First-principles data

cubic spinel In<sub>2</sub>ZnS<sub>4</sub> / r²SCAN+rVV10 / magnetization M: 0.00 μB/atom
NbAsSe<sub>2</sub> (R-3m) / DFT-r2SCAN / heat of formation: -0.76 eV per atom
Mg2Pt (I4/mmm) / DFT-r2SCAN / magnetization M: 0.00 μB/atom
TcO2 (P42/mnm) / DFT-r2SCAN / calculated band gap E<sub>g</sub>: 0.00 eV
Cu<sub>3</sub>TlSe<sub>2</sub> (R3m) / DFT-r2SCAN / magnetization M: 0.00 μB/atom
PtRuHo<sub>2</sub> (I4/mmm) / DFT-r2SCAN / heat of formation: -0.89 eV per atom
ThPbI<sub>6</sub> (P-31c), Tl dopant on a Pb site (Tl<sub>Pb</sub>) / the study of a defect (r²SCAN+rVV10, against HSE06's band edges, with one trapped carrier's self-interaction removed) / formation energy of the defect with the Fermi level at mid-gap, under growth conditions that favour it: 0.74 eV / emission peak energy: 2.15 eV / classical energy barrier to non-radiative capture at the defect: 2.48 eV
Rh<sub>4</sub>RaGe<sub>3</sub> (P4/mmm) / DFT-r2SCAN / magnetization M: 0.00 μB/atom
tetragonal YOCl / DFT-HSE06 / calculated smallest valence-to-conduction band separation at the same k-point: 6.42 eV
PbBaSi<sub>2</sub>O<sub>6</sub> (P2<sub>1</sub>) / r²SCAN+rVV10 / mass per unit volume: 5.35 g/cm³ / E<sub>compound</sub> − E<sub>competing</sub> phases: 37 meV/atom / E<sub>coh</sub> per atom: 6.03 eV per atom
Cs5GdO4 (Cm), interstitial O / DFT-r2SCAN / E<sub>b</sub> of one added O atom: 0.93 eV / volume change on inserting one O atom: 7.1 Å3 / M<sub>tot</sub>(host cell + one O atom) − M<sub>tot</sub>(host cell): 0.00 μ_B
B2 InY (2 1 1) (Pm-3m) / DFT-r2SCAN / surface energy per unit area: 1.02 J/m2